Computed values

harmonic transition-state theory on optB88-vdW//rev-vdW-DF2 run on reaction Ni(dmap)2* → Ni(CH3N(CH3)CH2C(CH3)O)(dmap)* + H* on Al/Ni-terminated NiAl(110) precovered with 12.2 Al per nm², 1.64 nm² cell, dmap: 1-dimethylamino-2-propoxide (remark: the same calculation in rev-vdW-DF2 missed its lab check on clean surfaces' barriers; only an estimate, as no saddle converged; may be too fast, as any rise to the separated fragments isn't counted; further bonds break past the saddle) finished: log10 of the forward rate constant in s⁻¹ (200 °C) = 0.0, log10 of the forward rate constant in s⁻¹ (300 °C) = 2.5, log10 of the forward rate constant in s⁻¹ (400 °C) = 4.3, log10 of the reaction probability per collision from the gas (300 °C) = 0.0
harmonic transition-state theory on rev-vdW-DF2 run on HCOOH* → HCOO* + H* step on an Ru(10-15) slab with 2.4 Me-amd per nm² already adsorbed, 1.69 nm² cell, Me-amd: N,N'-dimethylacetamidinate (remark: this method missed its lab check on clean surfaces' barriers) finished: log10 of the forward rate constant in s⁻¹ (200 °C) = 12.2, log10 of the forward rate constant in s⁻¹ (300 °C) = 12.4, log10 of the forward rate constant in s⁻¹ (400 °C) = 12.5, log10 of the backward rate constant in s⁻¹ (300 °C, per site at unit coverages) = 2.0
harmonic transition-state theory on optB88-vdW//rev-vdW-DF2 run on dissociation of adsorbed HCOOH into adsorbed COOH and H on CO-precovered Mo(321) (9.0 CO per nm²), surface cell area 1.11 nm² (remark: the same calculation in rev-vdW-DF2 missed its lab check on clean surfaces' barriers; the surface itself rearranges; the layer has a lower arrangement that the search missed; the layer rearranges into a higher form than its reference, and a lower one may exist; the search may have missed a lower arrangement of the layer) finished: log10 of the forward rate constant in s⁻¹ (200 °C) = 7.8, log10 of the forward rate constant in s⁻¹ (300 °C) = 8.6, log10 of the forward rate constant in s⁻¹ (400 °C) = 9.2
harmonic transition-state theory on r²SCAN+rVV10//rev-vdW-DF2 run on reaction Cu(hfac)(vtms)* → Cu(CF3C(O)CC(CF3)O)(vtms)* + H* on Al/Cu-terminated θ-CuAl2(101), hfac: hexafluoroacetylacetonate, vtms: vinyltrimethylsilane, SiC5H12 (remark: the same calculation in rev-vdW-DF2 missed its lab check on barriers; a much lower path may exist) finished: log10 of the forward rate constant in s⁻¹ (200 °C) = -6.1, log10 of the forward rate constant in s⁻¹ (300 °C) = -2.6, log10 of the forward rate constant in s⁻¹ (400 °C) = -0.2, log10 of the reaction probability per collision from the gas (300 °C) = -0.2